{"formula": "PtK2", "sg": "Fm-3m", "xc": "DFT (r2SCAN)", "mean Bader basin volume V_Bader of K [Å3]": 24.3, "mean Bader basin volume V_Bader of Pt [Å3]": 55.3}
{"formula": "AlZnZr", "sg": "P63/mmc", "xc": "DFT (r2SCAN)", "mean Bader basin volume V_Bader of Zr [Å3]": 16.1, "mean Bader basin volume V_Bader of Zn [Å3]": 21.4, "mean Bader basin volume V_Bader of Al [Å3]": 14.7}
{"formula": "Sr3AlAs3", "sg": "Pnma", "xc": "r2SCAN+rVV10", "mean Bader basin volume V_Bader of Sr [Å3]": 20.3, "mean Bader basin volume V_Bader of Al [Å3]": 9.0, "mean Bader basin volume V_Bader of As [Å3]": 41.9}
{"formula": "Bi2CmO4Br", "sg": "P4/mmm", "xc": "DFT (r2SCAN)", "mean Bader basin volume V_Bader of Bi [Å3]": 20.5, "average QTAIM atomic volume of Cm [Å3]": 16.5, "mean Bader basin volume V_Bader of O [Å3]": 13.4, "mean Bader basin volume V_Bader of Br [Å3]": 33.5}
{"formula": "LaB2C", "sg": "Pbam", "xc": "DFT (r2SCAN)", "mean Bader basin volume V_Bader of La [Å3]": 19.8, "mean Bader basin volume V_Bader of B [Å3]": 7.6, "mean Bader basin volume V_Bader of C [Å3]": 14.3}
{"formula": "TiCoCuSn", "sg": "F-43m", "xc": "DFT (r2SCAN)", "mean Bader basin volume V_Bader of Ti [Å3]": 10.3, "mean Bader basin volume V_Bader of Co [Å3]": 15.0, "mean Bader basin volume V_Bader of Cu [Å3]": 13.4, "mean Bader basin volume V_Bader of Sn [Å3]": 18.4}
{"formula": "Ga2NbTi3", "sg": "P4/mmm", "xc": "DFT (r2SCAN)", "mean Bader basin volume V_Bader of Ti [Å3]": 12.1, "mean Bader basin volume V_Bader of Nb [Å3]": 20.9, "mean Bader basin volume V_Bader of Ga [Å3]": 20.3}
{"formula": "MnGa2WO8", "sg": "Cmmm", "xc": "r2SCAN+U", "mean Bader basin volume V_Bader of Mn [Å3]": 6.8, "mean Bader basin volume V_Bader of Ga [Å3]": 6.9, "mean Bader basin volume V_Bader of W [Å3]": 8.4, "mean Bader basin volume V_Bader of O [Å3]": 11.7}